Calculated properties

- Si3Ge3N8 (space group R-3m): PBEsol+D3 (remark: doubtful: it includes the strain energy of another functional's geometry) energy of mixing from Ge3N4 and Si3N4 in the Fd-3m structure 90.55 meV/atom
- SiGe2N4 (space group Fd-3m): DFT (LDA) (remark: doubtful: it includes the strain energy of another functional's geometry) energy of mixing from Ge3N4 and Si3N4 in the Fd-3m structure 81.37 meV/atom